r²SCAN+rVV10 gives a freestanding (-101)-oriented monoclinic HfO2 (P21/c) thin film with a thickness of 8 cation layers (at +3% biaxial strain, bare) (remark: not checked against measurements) a mean cation Bader charge in cation layer 1 (counted from the surface, mean of both faces) of 2.58 e, a mean cation Bader charge in cation layer 2 (counted from the surface, mean of both faces) of 2.65 e, a mean cation Bader charge in cation layer 3 (counted from the surface, mean of both faces) of 2.66 e and a mean cation Bader charge in cation layer 4 (counted from the surface, mean of both faces) of 2.66 e.
r²SCAN+rVV10 gives a free-standing ZrO2 slab (parent phase: polar orthorhombic Pca21, orientation: (010), cation layers: 6) (polar axis c, with 1 × (O replaced by 2 Cl) on each face per 27 Å² cell) (remark: not checked against measurements) a mean cation Bader charge in cation layer 1 (counted from the surface, mean of both faces) of 2.58 e, a mean cation Bader charge in cation layer 2 (counted from the surface, mean of both faces) of 2.68 e and a mean cation Bader charge in cation layer 3 (counted from the surface, mean of both faces) of 2.68 e.
r²SCAN+rVV10 predicts that a free-standing (010) slab of antipolar orthorhombic (Pbca) Hf0.5Zr0.5O2 with 6 cation layers (indexed on a 10.0 × 5.2 × 5.1 Å cell, Hf and Zr in alternate planes, at -1.5% biaxial strain, bare) (remark: not checked against measurements) has a mean cation Bader charge in cation layer 1 (counted from the face with the higher vacuum level) of 2.58 e, a mean cation Bader charge in cation layer 2 (counted from the face with the higher vacuum level) of 2.66 e, a mean cation Bader charge in cation layer 3 (counted from the face with the higher vacuum level) of 2.66 e, a mean cation Bader charge in cation layer 4 (counted from the face with the higher vacuum level) of 2.66 e, a mean cation Bader charge in cation layer 5 (counted from the face with the higher vacuum level) of 2.66 e and a mean cation Bader charge in cation layer 6 (counted from the face with the higher vacuum level) of 2.58 e.